Task: estimate the HSE06 result for O(S) in monoclinic In2Ag2SSe3 (C2) (1 in 4).
Answer: calculated largest gap near E_F 1.012 eV and calculated E_gap (HOMO-LUMO) 1.012 eV

Task: estimate the r²SCAN result for Ta(W) (site 1 of 2) in rhombohedral WMn3O6 (R-3) (1 in 4) (remark: not the ground state).
Answer: net spin magnetisation per cell 59 μB and largest local spin magnetic moment μ_spin 4.447 μB

Task: estimate the HSE06 result for Va(Ir)⁰ (site 1 of 2) in cubic Al16Ir7Ti6 (Fm-3m) (29-atom cell, from the pure elements) (remark: doubtful: it includes the strain energy of another functional's geometry).
Answer: energy of formation 3.1 eV

Task: estimate the r²SCAN result for Sn substituting for Si in Sr3Al2Si2 (Immm) (10% Sn).
Answer: N(E) within ~0.4 eV of E_F 0.287 states/eV per atom

Q: What does LDA give for Re substituting for Ga in Heusler Co2MnGa (Fm-3m) (12.5% Re)?
A: The N(E) within ~0.4 eV of E_F is 0.668 states/eV per atom, the net spin magnetisation per cell is 36.07 μB and the largest local spin magnetic moment μ_spin is 2.854 μB.

Task: estimate the r2SCAN+D3(BJ) result for a sheet of Sn4GeS5Se5 (Cm) (1 layer) (remark: doubtful).
Answer: IP 6.6 eV

Task: estimate the AM05 result for the (11-20) surface of Hf4ZnAlN2 (P-6m2) (6.4 Å film).
Answer: N(E) within ~0.2 eV of E_F 0.559 states/eV per atom

Task: estimate the PBEsol result for the tetragonal InZn2Mg3 (110) surface (P4/mmm) (9.2 Å film).
Answer: surface energy 0.8 J m⁻²